| compound | symmetry | method | mean atomic volume [Å^3/atom] |
|---|---|---|---|
| ScTiGa2 | Pmm2, No. 25 | PET-OMAD-S (machine-learned potential) | 17.9 |